Compound  Case  Functional  Remark  Result
the gas-phase ligand exchange MoCl4 + SiH(CH3)3 → MoHCl3 + SiCl(CH3)3  -  PBE0-D3(BJ)//ωB97X-D3(BJ)  not checked against measurements  reaction enthalpy at 298 K -7.5 kJ/mol
oxygen vacancy (V_O) in amorphous indium gallium oxide with In:Ga = 2:1  180-atom supercell, sample 8, E_F at the CBM, referenced to ½O2  HSE06 (relaxed in HSE06)  a learned potential made the glass; not checked against measurements; the highest saddle's energy is only estimated  lowest formation energy plus long-range migration barrier (charge +2) 2.32 eV
*MoO3 → *MoO2 + *O over Mo(110)  -  harmonic transition-state theory on r²SCAN+rVV10//rev-vdW-DF2  the same calculation in rev-vdW-DF2 missed its lab check on barriers  log10 of the forward rate constant in s⁻¹ (200 °C) 10.5; log10 of the forward rate constant in s⁻¹ (300 °C) 10.8; log10 of the forward rate constant in s⁻¹ (400 °C) 11.1; log10 of the backward rate constant in s⁻¹ (300 °C, per site at unit coverages) 3.3; log10 of the reaction probability per collision from the gas (300 °C) 0.0
bare Pd(111) slab  Cl atom (in ClMoO2; bonded to Mo, and to Pd of the surface) of the adsorbed product of the step MoO2Cl2 → MoO2Cl* + Cl*, at a coverage of 0.95/nm²  PBEsol ΔSCF on r²SCAN+rVV10 geometries  its lab check passed, but had no case like this; the product may have lower forms  core-level Cl 2p3/2 binding energy (from the Fermi level, calibrated to one measured line) 198.48 eV